DFT (r2SCAN) run on ScHf3N4 [Cmmm] finished: net magnetic moment = 0.00 μB per atom
DFT (r2SCAN) run on CrNi2O8W [P2, monoclinic] finished: net magnetic moment = 0.00 μB per atom
rev-vdW-DF2 run on Ge2Li3Sn [Cmcm, orthorhombic] finished: net magnetic moment = 0.00 μB per atom
r2SCAN+U run on Al2BaO6V [Cmc21, orthorhombic] (remark: the magnetic order is undecided) finished: net magnetic moment = 0.10 μB per atom
hybrid DFT (HSE06) run on SbScTe3 [Fddd, orthorhombic] finished: net magnetic moment = 0.00 μB per atom
DFT (r2SCAN) run on ZrMo6S8 [P1] finished: net magnetic moment = 0.00 μB per atom
DFT (r2SCAN) run on AlBO3 [P6322, hexagonal] finished: net magnetic moment = 0.00 μB per atom
r2SCAN+rVV10 run on GeLa8Sb5 [I-4, tetragonal] finished: net magnetic moment = 0.00 μB per atom